DFT results

DFT-PBEsol predicts that ordered Mg<sub>0.25</sub>Cd<sub>0.5</sub>Zn<sub>0.25</sub>Se [R3m] (remark: doubtful) has a mean electronic relative permittivity of 6.978 and a long-wavelength refractive index (mean over directions) of 2.642.
DFT (r2SCAN) gives AgBaIrH<sub>6</sub> [F-43m] a mean electronic relative permittivity of 4.557, a long-wavelength refractive index (mean over directions) of 2.135 and a birefringence (extraordinary less ordinary index) of 0.000.
DFT-PBEsol predicts that Ba<sub>2</sub>MgSeO<sub>6</sub> [Fm-3m] (remark: doubtful) has a mean electronic relative permittivity of 4.532, a mean lattice thermal conductivity at 300 K of 7.637 W/(m K), a mean lattice thermal conductivity at 300 K with a single isotope of each element of 7.723 W/(m K) and a long-wavelength refractive index (mean over directions) of 2.129.
DFT (LDA) gives Ba2BeN2 [I4/mmm] (remark: doubtful) a mean electronic relative permittivity of 6.876 and a long-wavelength refractive index (mean over directions) of 2.622.
DFT (r2SCAN) gives chalcopyrite CuAlSe<sub>2</sub> (+2% (100) biaxial strain, out-of-plane dimension fixed) (remark: doubtful) a mean electronic relative permittivity of 7.005 and a long-wavelength refractive index (mean over directions) of 2.647. In the lab, unstrained CuAlSe2 (chalcopyrite, I-42d) shows an electronic permittivity of 6.3 (from refractive index squared) and a refractive index of 2.6.
AM05 gives CaMgPt<sub>2</sub>O<sub>6</sub> [R3] (remark: doubtful) a mean electronic relative permittivity of 10.99 and a long-wavelength refractive index (mean over directions) of 3.315.
DFT-PBEsol gives B4AsP3 [P-43m] (remark: doubtful) a mean electronic relative permittivity of 9.541 and a long-wavelength refractive index (mean over directions) of 3.089.
DFT-PBEsol predicts that FrRb<sub>3</sub>Te<sub>2</sub> [P-4m2] has a mean electronic relative permittivity of 3.660 and a long-wavelength refractive index (mean over directions) of 1.913.
r²SCAN+D3(BJ)-ATM gives Lu<sub>2</sub>Al<sub>2</sub>GaN<sub>5</sub> [R-3m] (-3.6% strain applied along the [1-100] axis) a mean electronic relative permittivity of 7.088 and a long-wavelength refractive index (mean over directions) of 2.662.
DFT (r2SCAN) predicts that cubic CsYbCl<sub>3</sub> (remark: doubtful) has a mean electronic relative permittivity of 3.116 and a long-wavelength refractive index (mean over directions) of 1.765.
DFT-PBEsol predicts that InGaAlN3 [Pmm2] (remark: doubtful) has a mean electronic relative permittivity of 6.241, a mean lattice thermal conductivity at 300 K of 61.19 W/(m K), a mean lattice thermal conductivity at 300 K with a single isotope of each element of 62.61 W/(m K) and a long-wavelength refractive index (mean over directions) of 2.498.
DFT (r2SCAN) predicts that Ga<sub>2</sub>AlBP<sub>4</sub> [Amm2] (-4.5% strain applied along the [010] axis) (remark: doubtful) has a mean electronic relative permittivity of 9.325 and a long-wavelength refractive index (mean over directions) of 3.054.